Q: What does r²SCAN give for a (310)-oriented surface of Co3 Si1 (space group I-4)?
A: The work function is 4.45 eV.

Q: What does r²SCAN give for a (001)-oriented surface of L10 CrPt?
A: The work function is 4.53 eV.

Q: What does r²SCAN give for the (114) surface of GdCo2Ga2 (space group I4/mmm)?
A: The work function is 3.49 eV.

Task: estimate the PBEsol result for the (001) surface of CrAl4C4 (space group P21/m).
Answer: work function 4.05 eV

Q: What does r2SCAN+rVV10 give for a (210)-oriented surface of As1 Hg1 Na1 (space group Pnma)?
A: The work function is 4.36 eV.

Q: What does r²SCAN give for a (110)-oriented surface of Co2 Ge1 Hf1 (space group Fm-3m)?
A: The work function is 4.14 eV.

Task: estimate the r²SCAN result for a (010)-oriented surface of Fe2 Ga1 Y6 (space group Immm).
Answer: work function 2.87 eV

Task: estimate the r²SCAN result for a (110)-oriented surface of As1 Na1 O5 Tc1 (space group C2/c).
Answer: work function 4.43 eV

Q: What does r²SCAN give for the (221) surface of Co3Pt (space group Pm-3m)?
A: The work function is 4.76 eV.

Experiment gives VSi2 (P6222) a work function of 3.2 eV (298 K).
Q: What does r²SCAN give for the (0001) surface of C40 VSi2 (space group P6222)?
A: The work function is 4.05 eV.

Q: What does r²SCAN give for the (106) surface of Lu2Fe3CoSi4 (space group P4/nmm)?
A: The work function is 4.10 eV.

Q: What does r2SCAN+rVV10 give for a (001)-oriented surface of Sb1 Sr2 (space group I4/mmm)?
A: The work function is 1.91 eV.